Calculated properties

Compound  Symmetry  Functional  Result
Sr3NAt3  C2/m  r2SCAN+rVV10  average Bader charge of Sr 1.46 e; average Bader charge of N -1.94 e; average Bader charge of At -0.81 e
RuPd4Al5  P4/mmm  r2SCAN  average Bader charge of Ru -2.46 e; average Bader charge of Pd -1.75 e; average Bader charge of Al 1.89 e
Rb2ZnCo3F12  P-1  r2SCAN+U  average Bader charge of Rb 0.94 e; average Bader charge of Zn 1.54 e; average Bader charge of Co 1.86 e; average Bader charge of F -0.75 e
Na2CePaSe4  P2/m  r2SCAN+rVV10  average Bader charge of Na 0.86 e; average Bader charge of Ce 1.73 e; average Bader charge of Pa 1.93 e; average Bader charge of Se -1.34 e
TaPt8  I4/mmm  r2SCAN  average Bader charge of Ta 1.93 e; average Bader charge of Pt -0.24 e
La2Cu  Cmcm  r2SCAN  average Bader charge of La 0.68 e; average Bader charge of Cu -1.36 e
CsZnScS3  Cmcm  r2SCAN+rVV10  average Bader charge of Cs 0.82 e; average Bader charge of Zn 0.87 e; average Bader charge of Sc 1.89 e; average Bader charge of S -1.19 e
HfSn(PO4)2  C2/m  r2SCAN  average Bader charge of Hf 2.83 e; average Bader charge of Sn 1.61 e; average Bader charge of P 3.89 e; average Bader charge of O -1.53 e
Tl2ThBr4Cl2  C2/m  r2SCAN+rVV10  average Bader charge of Tl 0.75 e; average Bader charge of Th 2.49 e; average Bader charge of Br -0.65 e; average Bader charge of Cl -0.70 e
HfCu2Zn3  P6/mmm  r2SCAN  average Bader charge of Hf 1.60 e; average Bader charge of Cu -0.54 e; average Bader charge of Zn -0.17 e
CrBr2  C2/m  r2SCAN+U+rVV10  average Bader charge of Cr 1.26 e; average Bader charge of Br -0.63 e
YMgGe  I4/mmm  r2SCAN  average Bader charge of Y 1.58 e; average Bader charge of Ge -2.61 e
Y4Pd3Ga16  P4/mmm  r2SCAN  average Bader charge of Y 1.56 e; average Bader charge of Pd -0.91 e; average Bader charge of Ga -0.22 e
Th(SeO3)2  P21/c  r2SCAN  average Bader charge of Th 2.91 e; average Bader charge of Se 2.13 e; average Bader charge of O -1.19 e
cubic Laves phase CeAl2  -  r2SCAN  average Bader charge of Ce 1.04 e; average Bader charge of Al -0.52 e
K4NaPu3O12  C2/m  r2SCAN+U  average Bader charge of K 0.87 e; average Bader charge of Na 0.90 e; average Bader charge of Pu 2.71 e; average Bader charge of O -1.04 e
C9H5N3S  P-1  r2SCAN+rVV10  average Bader charge of C 0.18 e; average Bader charge of H 0.12 e; average Bader charge of N -0.84 e; average Bader charge of S 0.28 e
K2Cd3F8  C2/m  r2SCAN  average Bader charge of K 0.91 e; average Bader charge of Cd 1.48 e; average Bader charge of F -0.78 e
RbK2GaI4  P2/m  r2SCAN+rVV10  average Bader charge of Rb 0.81 e; average Bader charge of K 0.83 e; average Bader charge of Ga 0.59 e; average Bader charge of I -0.76 e
NpHI2  Cm  r2SCAN+rVV10  average Bader charge of Np 1.76 e; average Bader charge of H -0.60 e; average Bader charge of I -0.58 e
Cu2MgTiSe4  I-42m  r2SCAN  average Bader charge of Cu 0.45 e; average Bader charge of Mg 1.65 e; average Bader charge of Ti 1.67 e; average Bader charge of Se -1.06 e
TlBiMn2O6  R3  r2SCAN+U  average Bader charge of Tl 1.57 e; average Bader charge of Bi 1.96 e; average Bader charge of Mn 1.80 e; average Bader charge of O -1.19 e
Y5SnBi4  I4/m  r2SCAN+rVV10  average Bader charge of Y 1.68 e; average Bader charge of Sn -1.81 e; average Bader charge of Bi -1.65 e
Y2Cu2Ga  Immm  r2SCAN  average Bader charge of Y 1.53 e; average Bader charge of Cu -1.05 e; average Bader charge of Ga -0.96 e